Calculated properties

| Formula | Symmetry | Case | Method | Remark | Isotropic component of the boron-11 hyperfine interaction [MHz] | Dipolar hyperfine coupling T of ¹¹B (A∥ = a_iso + 2T) [MHz] | ¹¹B nuclear quadrupole coupling eQV_zz/h [MHz] | Atomic spin population (Voronoi partitioning) [electrons] |
|---|---|---|---|---|---|---|---|---|
| hafnon (hafnium silicate) | - | B–Si complex (B_Si–Si_Hf), charge 0, spin 1/2, about C1 symmetry, nucleus: B with 3 O at 1.38 to 1.39 Å, part of the defect, 3.07 Å from the atom with the most spin | DD-PBE0 on HSE06 geometries | a lower, rearranged state exists | -0.11 | 0.70 | 3.47 | 0.000 |
| boron nitride | No. 216 | C–O complex (C_B–O_N), charge -1, spin 1/2, about Cs symmetry, nucleus: B with 4 N at 1.55 to 1.61 Å, 2.6 Å from the atom with the most spin, mean of 2 alike | DD-PBE0 on HSE06 geometries | - | 19.7 | 2.21 | 0.43 | 0.017 |
| sinoite (disilicon dinitride oxide) | - | B–F complex (B_Si–F_O), charge -1, spin 1/2, about C1 symmetry, nucleus: B with 3 N at 1.47 to 1.49 Å, part of the defect, 3.5 Å from the atom with the most spin | DD-PBE0 on HSE06 geometries | this charge is never the stable one | -0.63 | 0.93 | 3.41 | 0.021 |
| wurtzite aluminum nitride | No. 186 | B–Li complex (B_Al–Li_Al), charge 0, spin 1, about C1 symmetry, nucleus: B with 4 N at 1.61 to 1.66 Å, part of the defect, 1.61 Å from the atom with the most spin | PBEsol on HSE06 geometries | - | -8.44 | 0.91 | 0.30 | -0.006 |